DFT results

Task: estimate the HSE06 result for Ba2Ag2Cd2S5 in C2/m.
Answer: max. Γ phonon freq. (computed cell) 301.9 1/cm

Q: What does r2SCAN give for Cd2Zn4SeS5 in P1 (+3% uniaxial strain along [001], other dimensions held)?
A: The lowest optical-branch frequency at the BZ center (negative for an imaginary mode) is 53.35 1/cm, the mean electronic dielectric constant ε_∞ is 5.666 and the orientationally averaged refractive index in the long-wavelength limit is 2.380.

Q: What does optB88-vdW give for Fe3Cu4Ga in P4/mmm?
A: The total magnetic moment per atom is 0.87 μ_B/atom.

Q: What does MS2 give for SrLaCuGa in F-43m?
A: The density of electronic states g(E) within roughly 0.2 eV on either side of the Fermi level is 0.691 states/eV per atom and the average band velocity magnitude at E_F is 4.458 10⁵ m/s.

Task: estimate the rVV10 result for NiPtAl2 in P4/mmm (remark: without LO-TO splitting).
Answer: highest optical phonon frequency at Γ 323 1/cm

Q: What does r2SCAN+D3(BJ) give for SbOBr (antimony oxybromide) in P4/nmm?
A: The a-axis length is 3.794 Å, the lattice parameter c is 8.226 Å, the density is 6.104 g/cc and the average nearest-neighbor distance ⟨d_NN⟩ is 2.532 Å.

Task: estimate the SevenNet-0 (machine-learned potential) result for Heusler NbRu2Al (uniaxial strain ∥ [111]: +1.5%, transverse dimensions constant).
Answer: ΔE vs. the undeformed cell 2.035 meV/atom and longitudinal stress in uniaxial tension (+) or compression (−) 3.073 GPa

Q: What does r2SCAN+D3(BJ)-ATM give for K2MgSiS4 in I-42m?
A: The average volume per atom is 22.9 Å^3/atom.

Task: estimate the r2SCAN result for Zr2AuGa in Cmmm (remark: without LO-TO splitting).
Answer: highest optical phonon frequency at Γ 229 1/cm

Q: What does HSE06 give for HfSb2 (hafnium diantimonide) in P4/nmm (shear strain of +6.75% between the [110] and [001] directions)?
A: The theoretical band gap is 0.00 eV.

Q: What does PET-OMAD-S (machine-learned potential) give for Al2Si2AsP in Cm?
A: The aggregate compressional wave velocity V_P is 6.883 km/s, the transverse sound velocity v_t of the polycrystalline aggregate is 3.849 km/s and the Debye temperature from elastic constants is 461.0 K.

Task: estimate the optB88-vdW result for NaSbO2 (sodium antimonite) in C2/c.
Answer: theoretical minimum vertical band gap 1.465 eV